1. CsY2CAs in P4mm: PBE (remark: doubtful) hole effective mass (harmonic mean over directions) 0.665 m₀
2. monoclinic MgCd4ZnTe6 in Cm, +1% (001) biaxial strain, out-of-plane dimension fixed: r2SCAN hole effective mass (harmonic mean over directions) 0.253 m₀
3. monoclinic Al3B4N7 in Cm: rVV10 hole effective mass (harmonic mean over directions) 1.368 m₀
4. Li4TiO4 in Cmcm, +2.25% shear strain between [001] and [010]: LDA (remark: doubtful) hole effective mass (harmonic mean over directions) 2.304 m₀